According to HSE06, Pt on Al's site in wurtzite AlN (P63mc) (charge +1, spin 1, about C3v symmetry, nucleus: Al with 4 N at 1.87 to 1.91 Å, 2.99 Å from the atom with the most spin, mean of 3 alike) (remark: the isotropic part lacks core polarization) has an aluminum-27 A-tensor principal value closest to zero of -3.35 MHz, an intermediate-magnitude principal value of the ²⁷Al hyperfine tensor of -4.48 MHz and an aluminum-27 A-tensor principal value with the largest magnitude of -4.66 MHz.